Computed values

PBEsol run on MgMoRu₂ (No. 123) finished: formation enthalpy = -0.02 eV/atom
PBEsol run on KFeI₄ (No. 81) finished: formation enthalpy = -0.77 eV/atom
HSE06 run on GaAl2AsSb2 (P3m1) (remark: doubtful: it includes the strain energy of another functional's geometry) finished: formation enthalpy = -0.33 eV/atom
PBEsol run on BeHg7SSe7 (P3m1) finished: formation enthalpy = -0.22 eV/atom